DFT results

| Compound | Symmetry | Theory | Remark | Energy of mixing ΔE_mix (reference states: PbCd3S4 and PbCd3Se4, both in space group Cm) [meV/atom] |
|---|---|---|---|---|
| PbCd3Se2S2 | Cm | optB86b-vdW | doubtful: it includes the strain energy of another functional's geometry | -8.158 |